Simulation summary

Calculations on a gold atom occupying a palladium lattice site in MgRh2PdB [No. 10] (on 1 of 6 sublattice sites) with DFT (PBEsol) yield a substitution energy E_sub of 0.4 eV.
With r2SCAN meta-GGA, we obtain for Co2NiCuAl4 [No. 123] a lattice parameter a of 5.712 Å and a unit-cell parameter c of 2.922 Å.
Calculations on Bi2Sb2S3Te3 [Pm] with PET-OMat-S+D3(BJ) (machine-learned potential) yield a Hill shear modulus of 16.04 GPa, a VRH-averaged elastic modulus E of 41.10 GPa and a polycrystalline Poisson's ratio ν (Hill average) of 0.281.
With DFT (PBEsol), we obtain for a (001)-oriented surface of SrPdIn [No. 62] (12.7 Å thick) a work function of 2.7 eV.
Calculations on a two-dimensional (2D) nanosheet of NbMoS4 [No. 59] (2-layer) with HSE06+D3(BJ) yield a density of states within about 0.2 eV of the Fermi energy of 0.251 states/eV per atom.
With DFT-LDA, we obtain for a (110)-oriented surface of YAl [No. 221] (5.0 Å thick) (remark: doubtful: it includes the strain energy of another functional's geometry) a surface energy σ of 1.3 J m-2.
With MACE-MPA-0 (machine-learned potential), we obtain for NiZrGeAs [No. 129] an atomic volume of 16 A^3/atom.
With HSE06 hybrid DFT, we obtain for a (010)-oriented surface of Zr5C4N [No. 71] (9.3 Å thick) a calculated band gap E_g of 0.0 eV.
With DFT (PBEsol), we obtain for SrIn2Ge2O8 [P-3] (remark: doubtful) a directional harmonic mean hole mass ⟨1/m_h*⟩⁻¹ of 6.499 m_0.
With PET-OMat-S (machine-learned potential), we obtain for a (100)-oriented surface of Zr2AuAl2 [No. 127] (16.4 Å thick) a surface energy σ of 1.7 J m-2.
Calculations on a lead atom occupying a platinum lattice site in Pt2Al3 [No. 164] (on 1 of 18 sublattice sites) with r2SCAN meta-GGA yield a density of states within about 0.4 eV of the Fermi energy of 0.160 states/eV per atom.
Calculations on a (100)-oriented surface of Hf2TiIrO8 [No. 35] (10.0 Å thick) with HSE06 hybrid DFT yield a calculated band gap E_g of 0.0 eV.
With r2SCAN meta-GGA, we obtain for a chromium atom occupying a molybdenum lattice site in Mo4MnB2Si [No. 69] (on 1 of 16 sublattice sites) (remark: not the ground state) a density of states within about 0.4 eV of the Fermi energy of 0.530 states/eV per atom, a DOS spin polarization near E_F of 22.17 %, a net spin magnetic moment per cell of 12.43 μB and a maximum site-projected spin moment of 2.713 μB.
Calculations on a (001)-oriented surface of Hf6Fe5Co [No. 71] (19.8 Å thick) with DFT (PBEsol) yield an avg. NN distance r_NN of 2.636 Å, a film thickness (nucleus to nucleus) of 17.63 Å and a minimum distance between any two atoms of 2.505 Å.
Calculations on S substituting for Te in 1T-HfTe2 [P-3m1] (1 in 18) with MACE-MPA-0 (machine-learned potential) (remark: doubtful: it includes the strain energy of another functional's geometry) yield a substitution energy E_sub of -1.0 eV.
With DFT (PBEsol), we obtain for Hf6GaBi2 [No. 189] a density of states within about 0.2 eV of the Fermi energy of 0.354 states/eV per atom, a Hill shear modulus of 53.87 GPa, a VRH-averaged elastic modulus E of 140.2 GPa, a stiffness matrix element C11 of 196.2 GPa, a stiffness matrix element C12 of 92.68 GPa and a stiffness matrix element C13 of 85.44 GPa.
With r2SCAN meta-GGA, we obtain for a neutral Pd vacancy (site 2 of 3) in Pd5Ag [P4/mmm] (54-atom cell, Pd-rich) an E_form of 1.3 eV.
Calculations on a neutral platinum antisite on the rhodium site in V2RhPt [No. 65] (32-atom supercell, referenced to the pure elements) with DFT (PBEsol) yield an E_form of -0.5 eV.
Calculations on a neutral oxygen vacancy defect (site 1 of 4) in NbWTi2O8 [No. 35] (24-atom supercell, referenced to the pure elements) with DFT (PBEsol) yield an E_form of 5.9 eV.
Calculations on a selenium atom occupying an oxygen lattice site in rutile tin(IV) oxide [No. 136] (3.12% Se doping) with HSE06 hybrid DFT yield a lattice parameter a of 4.814 Å, a unit-cell parameter c of 3.205 Å, a mean distance between the dopant and its 3 nearest neighbours of 2.427 Å and a relative variation of the volume per atom of 2.986 %.
Calculations on a (001)-cut slab of FeCoNi (~11 Å thick, indexed on the ordered crystal's axes) with HISS (remark: doubtful: the cells may be in different spin or electronic states, so their differences needn't come from the stated change) yield a density of states within about 0.2 eV of the Fermi energy of 0.172 states/eV per atom and a DOS spin polarization near E_F of 1.87 %.
With DFT (PBEsol), we obtain for a (0001)-oriented surface of InSnBr3 [No. 148] (14.2 Å thick) a VBM depth below vacuum of 5.1 eV.
With DFT (PBEsol), we obtain for MoCoSi [No. 216] a Debye temperature from elastic constants of 486.4 K.
With DFT (PBEsol), we obtain for a chromium atom occupying a manganese lattice site (14-fold site) in YMn8Fe4 [No. 71] (on 1 of 16 sublattice sites) (remark: doubtful) a lattice parameter a of 4.609 Å, a b-axis lattice constant of 8.119 Å, a unit-cell parameter c of 8.109 Å, a mean distance between the dopant and the closest atom of 2.176 Å and a relative variation of the volume per atom of -0.230 %.
Calculations on a (010)-oriented surface of PdAu4Al [No. 38] (4.0 Å thick) with HSE06 hybrid DFT yield a calculated band gap E_g of 0.0 eV.
Calculations on a neutral zirconium vacancy defect in SnZr2MoS8 [No. 12] (24-atom supercell, referenced to the pure elements) with DFT (PBEsol) yield an E_form of 7.2 eV.
Calculations on a lutetium atom occupying a silver lattice site in chalcopyrite silver thioaluminate (on 1 of 8 sublattice sites) with DFT (PBEsol) yield a lattice parameter a of 5.674 Å, a unit-cell parameter c of 10.46 Å, a mean distance between the dopant and its 4 nearest neighbours of 2.572 Å and a relative variation of the volume per atom of 1.737 %.
Calculations on Zr2Pd2Cu2GaAl [No. 115] with r2SCAN meta-GGA yield a density of states within about 0.4 eV of the Fermi energy of 0.388 states/eV per atom.
Calculations on a nitrogen atom occupying an oxygen lattice site (site 4 of 8) in HfNb2TiO8 [No. 6] (on 1 of 16 sublattice sites) with HSE06 hybrid DFT yield a density of states within about 0.4 eV of the Fermi energy of 0.118 states/eV per atom.
With DFT (PBEsol), we obtain for LaAuZn2Ge [No. 107] a density of states within about 0.2 eV of the Fermi energy of 0.410 states/eV per atom, a Hill shear modulus of 37.91 GPa, a VRH-averaged elastic modulus E of 100.1 GPa, a stiffness matrix element C11 of 145.6 GPa, a stiffness matrix element C12 of 51.97 GPa and a stiffness matrix element C13 of 78.76 GPa.
Calculations on a (0001)-oriented surface of MgCoO3 [No. 148] (18.0 Å thick) with HSE06 hybrid DFT yield a maximum site-projected spin moment of 1.752 μB.
With DFT (PBEsol), we obtain for a (110)-oriented surface of L21 MnFe2Ge (6.0 Å thick) (remark: doubtful) a density of states within about 0.2 eV of the Fermi energy of 1.288 states/eV per atom, a DOS spin polarization near E_F of 52.51 % and a maximum site-projected spin moment of 2.891 μB.